| compound | space group | case | method | remark | result |
|---|---|---|---|---|---|
| protolytic elimination of HF from MoHF5 + H2 to form MoH2F4 in the gas phase | - | - | r2SCAN-D4 on a saddle from the learned potential OrbMol-v2 | not checked against measurements; DFT didn't confirm this saddle | transition-state electronic energy relative to the separated reactants (singlet path) 89.5 kJ/mol |
| SiHCH3/HfSi(210) adsorption system (Si-terminated surface, crystal axes chosen so that b < c < a) | - | - | rev-vdW-DF2 | - | net Bader charge on the adsorbate -0.36 e; work function change on adsorption (one adsorbate per 1.07 nm²) -0.27 eV; highest harmonic wavenumber of the adsorbate 3034 cm-1 |
| MgCp2 adsorbed on bare TiN(100) | - | molecular adsorption, coverage 0.86 nm⁻² | r2SCAN+rVV10 | partly dissociated, with a bond stretched by over 18% | shortest bond from adsorbate Mg to surface N 2.08 Å; largest change in Mg-C bond length on adsorption 2.005 Å; largest change in C-C bond length on adsorption -0.022 Å |
| Al substituting for Ni at the coincidence interface of Pnma NiSi(010) with two sheets of graphene | - | substituting for Ni 0.9 Å from the interface plane, one solute atom per 1.13 nm², matched at 4:21 surface cells, rotated by 12.6°, graphene strained by 2.4% and 1% | r2SCAN+rVV10 | not checked against measurements; an idealized interface, with no sites tried inside the graphene; the solute relaxes over 1 Å off that site | segregation energy from a substitutional site in bulk NiSi (negative if bound) -1.70 eV |
| added Ga atom in a-TiN | - | optimized from starting points in the largest free-volume pockets, avg. over sites | PBEsol on r2SCAN geometries | the same calculation in r2SCAN missed its lab check; a learned potential made the glass; a lower path may be missing; other atoms move most in some hops; the glass settled further at some sites; single hops understate the barrier to diffusion | barrier of the easiest single hop 1.64 eV |
| the aqueous equilibrium [Pt(NO3)(H2O)3]⁺ + NO3⁻ ⇌ [Pt(NO3)2(H2O)2] + H2O | - | ligand, in any protonation state: nitrate | ωB97M-V/SMD//B3LYP-D4 with 12 explicit outer waters plus a DLPNO-CCSD(T) correction found without them | the same calculation in ωB97M-V/SMD missed its lab check; the method's mean absolute error on like measurements is 2.3 log units | log10 of the binding constant at 25 °C -1.4 |
| 4H-SiC | P63mc | Cl on C's site next to P on C's site, 4H polytype, charge -1, spin 1/2, on the hexagonal site of C and the quasi-cubic site of C, about C1 symmetry, nucleus: Si with 3 C at 1.83 to 1.84 Å and 1 Cl at 2.38 Å, with the most spin | DFT-HSE06 | probably depends on the cell's size; the isotropic part lacks core polarization | isotropic ²⁹Si hyperfine coupling a -66.4 MHz; axial ²⁹Si hyperfine coupling b (A∥ = a + 2b) -37.5 MHz |
| fluorinated monoclinic HfO2(001) with 7.6 × 10¹⁴ bridging F atoms/cm² | - | Si atom (in C6H15O3Si; bonded to 3 O, and to O of the surface) of reacted Si(OEt)4 (split into C6H15O3Si (on Hf and O) and C2H5O (on Hf)), adsorption density 0.95 nm⁻² | r2SCAN+rVV10 | one of several forms of this termination; the surface is metastable, as it has a lower form; other products may be lower | shortest bond length Si-O 1.60 Å; longest bond length Si-O 1.68 Å; bond length Si-O (to the surface) 1.64 Å; height above the adsorbate-free surface's top heavy atom 1.3 Å |
| germanium (Ge) | - | substitutional Cd dopant, charge-state-specific ground-state geometry | DD-r2SCAN | - | relaxation volume (charge 0) 10.9 Å³; slope of the formation energy with tensile biaxial strain in the (001) plane (charge 0) -65 meV/%; slope of the formation energy with tensile strain under uniaxial stress along [110] (charge 0, minimum over orientations) -58 meV/%; slope of the formation energy with tensile strain under uniaxial stress along [110] (charge 0, maximum over orientations) -6 meV/% |
| O interstitial near the amorphous HfO2/amorphous InGa3Zn2O8 interface | - | distance to interface 2 = 4.1 Å, in a-HfO2, local coordination 2 Hf + 1 O at q = 0, 5 Hf at q = -2 | HISS | one site in one model; shallow levels aren't counted; its depth differs with its charge | stable charge with the Fermi level at the VBM of amorphous InGa3Zn2O8 0.00 e; stable charge with the Fermi level at the CBM of amorphous InGa3Zn2O8 -2 e |
| SiO2(101) (α-cristobalite) with OCH3 at 4.9 per nm² | - | one impact of a neutral 25 eV Ar atom, incidence along the normal, b = 1.24 Å to H at height 1.9 Å above the top and b = 1.33 Å to C at height 0.8 Å above the top, aimed 0.1 Å from the highest Si atom, slab at 0 K, depths referenced to the host's highest atom, positive below, negative above | r2SCAN molecular dynamics | one trajectory, not a mean | distance from the projectile to its nearest atom (at 1.2 fs) 2.99 Å; distance from the projectile to its nearest atom (at 7.1 fs) 2.42 Å; distance from the projectile to its nearest atom (at 13 fs) 1.95 Å; distance from the projectile to its nearest atom (at 19 fs) 1.81 Å; distance from the projectile to its nearest atom (at 25.2 fs) 1.98 Å; distance from the projectile to its nearest atom (at 33 fs) 1.75 Å |
| subsurface interstitial B under the Al-terminated γ-TiAl(110) surface | - | indices of the four-atom cell, 1.5 B atoms/nm², most stable site 2.15 to 5 Å deep | RPBE on rescaled rev-vdW-DF2 geometries | the same calculation in rev-vdW-DF2 missed its lab check on pure metals | absorption energy (B taken from gaseous BH3 minus 3/2 H2, negative if exothermic) -0.61 eV; energy relative to B on the surface -0.44 eV |